Formula & Space group & Method & Result \\
\hline
Nb$_{2}$NiS$_{5}$ & No. 63 & r²SCAN+rVV10 & principal EFG component V$_{zz}$ at the Ni site 3.23 ×10²¹ V/m²; EFG asymmetry parameter η at the Ni site 0.69; magnitude of the Ni quadrupole coupling constant 12.7 MHz; max. NQR freq. (Ni) 6.81 MHz; principal EFG component V$_{zz}$ at the Nb site 2.73 ×10²¹ V/m²; EFG asymmetry parameter η at the Nb site 0.94 \\
Mg(IO3)2 & P21 & r²SCAN shifted to the HSE06 gap & RI at 589 nm (along b) 1.83; refractive index at 589 nm in a direction 4° from the a axis 2.02; principal refractive index at 589 nm (axis nearly normal to the ab plane) 2.02 \\